compound & system & method & remark & result \\
\hline
bare amorphous Al2O3 & ligand transfer O* + NbF5 → O-NbF4* + F*, which hands F to a top Al atom (originally bonded to 3 O), 1.11 nm² cell & rev-vdW-DF2//r2SCAN+rVV10 & not checked against measurements; one patch of a glass that a learned potential made; the ligand ends on another atom & reaction energy ΔE = E(product) − E(separated reactants), most favorable site found -3.29 eV \\
Ge(100)-(2×1), with one F on each dimer atom & etch step (*Ge)2GeF2 + F(g) → (*Ge)GeF3 + *Ge• (F• breaking the Ge-Ge back bond; once the site has reacted with 1 F2), 1.28 nm² cell & RPBE//r2SCAN+rVV10 & not checked against measurements; its electronic state is in doubt & ΔE from the separated reactants to the product -2.88 eV \\
elementary step HN(CH3)2* + * → N(CH3)2* + H* on NiAl(100) with Al termination & - & optB88-vdW//rev-vdW-DF2 & not checked against measurements & surface reaction energy ΔE, each adsorbate in its own cell -0.70 eV \\
the reaction SiBr2I2* → SiBrI2* + Br* on Si-terminated Mo5Si3(110) & - & optB88-vdW//rev-vdW-DF2 & not checked against measurements & surface reaction energy ΔE, each adsorbate in its own cell -0.41 eV \\
splitting of CCH2CH2CCCHCHC* into CCH2CH2C* and CCHCHC* on the (111) face of iridium with preadsorbed nitrogen at 3.9 × 10¹⁴ cm⁻² & slab cell with a surface area of 1.03 nm² & rev-vdW-DF2 & not checked against measurements & surface reaction energy ΔE, each adsorbate in its own cell 0.12 eV \\
the reaction HI* → H* + I* on Rh(111) precovered with 1.9 (EtCp) per nm² & 1.57 nm² cell & RPBE//rev-vdW-DF2 & not checked against measurements & surface reaction energy ΔE, each adsorbate in its own cell -1.99 eV \\
Ru(10-10) at a terrace loading of 6.5 Cl/nm² & etch step *RuOCl + *Cl → RuOCl2(g) (the Ru is an adatom, and takes Cl from the terrace), 0.92 nm² slab cell & rev-vdW-DF2//r2SCAN+rVV10 & not checked against measurements; its electronic state is in doubt; r2SCAN+rVV10's magnetism here may be an artefact; the open-shell product is less sure & reaction energy to the separated products 5.24 eV; product desorption energy 4.90 eV; product desorption energy, starting from its lowest-energy adsorption mode found 5.03 eV \\
decomposition of SiBr2Cl* into SiBrCl* and Br* over Si/Ti-terminated TiSi2(131) in the C54 phase (lattice constants ordered a < b < c) & - & rev-vdW-DF2 & not checked against measurements & surface reaction energy ΔE, each adsorbate in its own cell -1.16 eV \\
acetylacetonate ligand transfer to the Al/Ru-terminated RuAl(110) surface (AlH(acac)* → AlH* + acac*) & acac: acetylacetonate & optB88-vdW//rev-vdW-DF2 & this method puts whole depositions too far uphill & surface reaction energy ΔE, each adsorbate in its own cell 1.04 eV \\
hydrogen-terminated silicon (110) with one Si-H bond per top-layer atom & etch step (*Si)(*SiH)SiI2 + HI(g) → (*Si)SiI3 + *SiH2 (HI breaking the Si-Si chain bond; once the site has reacted with 1 HI), A_cell = 1.25 nm² & HSE06-D3(BJ)//r2SCAN+rVV10 & not checked against measurements; other bonds change too & reaction energy ΔE_r (product relative to isolated reactants) -1.52 eV \\
cyclo[C(CH2CH3)(SiI2)CHCHCHCH]* + * → cyclo[C(CH2CH3)(SiI)CHCHCHCH]* + I* on CoSi2(110) (Co/Si-terminated) & - & rev-vdW-DF2 & not checked against measurements & surface reaction energy ΔE, each adsorbate in its own cell -0.26 eV \\
surface reaction Si2H6_ad → SiH3SiH2_ad + H_ad on Si-terminated Mo3Si(110) in the presence of 5.9 coadsorbed I per nm² & slab cell with a surface area of 1.35 nm² & rev-vdW-DF2 & not checked against measurements; it may split as it lands & surface reaction energy ΔE, each adsorbate in its own cell 0.11 eV \\